Pd at the Σ9 (221)[1-10] symmetric tilt grain boundary in fcc Cu, most stable site, one solute atom per 0.77 nm² by r2SCAN => d_min(Pd-Cu) at the Pd solute 2.53 Å, Pd solute charge from Bader analysis -0.40 e, Voronoi volume VV of solute Pd 12.9 Å^3
gas-phase ion-pair formation e⁻ + SiMe3(NEt2) → SiMe3⁻ + NEt2⁺ (rearranged) + e⁻ by r²SCAN-D4//ωB97X-D3(BJ) (remark: not checked against measurements) => thermodynamic energy threshold E_thr at 0 K 8.23 eV
gaseous ScCl3(AsH3), name: (arsine)trichloroscandium by ωB97M-V//ωB97X-D3(BJ) => Sc-centred 3d character of the orbital holding the additional electron in the structurally relaxed anion 56 %, Sc-centred 4s character of the orbital holding the additional electron in the structurally relaxed anion 13 %, H-centred 1s character of the orbital holding the additional electron in the structurally relaxed anion 4 %, excess-electron orbital weight outside the occupied free-atom shells (relaxed anion) 21 %, rms radius of the anion orbital holding the extra electron after geometry relaxation 1.7 Å
amorphous Si3N4 with 4.3 NH2 and 4.3 NH per nm², reaction [C7H5O2]* + MoCl5 → Cl* + [C7H5O2]MoCl4 at a full inhibitor layer of benzoic acid (bound by PhCOOH + NH2* → C7H5O2* + NH3; 4.3 per nm²), 1.16 nm² cell, gas at 10 Pa by transition-state theory on r²SCAN+rVV10 (remark: not checked against measurements; from a constrained structure, not a true saddle; its edge-sharing tetrahedra may be unusually reactive; one patch of a glass that a learned potential made; the slab has a lower form; with estimated vibrations) => log10 A (s⁻¹), reaction from the adsorbed state, 400 °C 10.7, base-10 logarithm of the unimolecular rate constant from the adsorbed state in s⁻¹ at 400 °C -20.6
gaseous Co(SiCl3)(CO)⁺, doublet, rearranged, cation of: carbonyl(trichlorosilyl)cobalt by ωB97X-D3(BJ) => energy of zero-point vibrations 0.410 eV, lowest normal-mode frequency (harmonic) 52 cm-1, maximum harmonic wavenumber ν̃_max 2276 cm-1
clean Si(100)-p(2×2) surface with asymmetric dimers, surface Si atom (bonded to 3 Si, and to Cl of the adsorbate; 0.3 Å below the adsorbate-free surface's top heavy atom; one of 2 alike) beside reacted Cl2 (split into 2 × Cl (on Si)), coverage = 0.85/nm2 by r²SCAN ΔSCF on r²SCAN+rVV10 geometries (remark: other products may be lower) => Si 2p3/2 binding energy (referenced to the vacuum level of the adsorbate-free surface, calibrated to one measured line) 105.02 eV, Si 2p3/2 chemical shift referenced to the substrate's own Si 2p3/2 line 0.78 eV, initial-state component of the Si 2p3/2 binding energy shift with respect to the substrate line 0.55 eV, core-hole screening contribution to the Si 2p3/2 BE shift relative to the substrate signal 0.23 eV
the reaction H2* → 2 H* on Ni/Si-terminated NiSi(111) precovered with 5.2 H per nm², 1.16 nm² cell by harmonic transition-state theory on rev-vdW-DF2 (remark: this method missed its lab check on clean surfaces' barriers; the layer rearranges into a higher form than its reference, and a lower one may exist; the search may have missed a lower arrangement of the layer) => 200 °C forward rate constant, log10(k/s⁻¹) 7.9, 300 °C forward rate constant, log10(k/s⁻¹) 8.9, 400 °C forward rate constant, log10(k/s⁻¹) 9.6, log10 of the reverse rate constant in s⁻¹ at 300 °C, per site at unit coverages 9.8, log10 γ (reaction probability per gas-phase collision with the surface, no blocking by the layer, 300 °C) -5.9
isolated Br⁰–Rh⁰ atom pair, lowest-energy electronic solution found, interaction potential in units of the bare nucleus–nucleus Coulomb energy by scalar-relativistic r²SCAN (remark: not checked against measurements) => screening function at r = 0.9 Å 0.0115, screening function at r = 1 Å 0.00788, screening function at r = 1.1 Å 0.00535, screening function at r = 1.2 Å 0.00360, screening function at r = 1.3 Å 0.00239, screening function at r = 1.4 Å 0.00155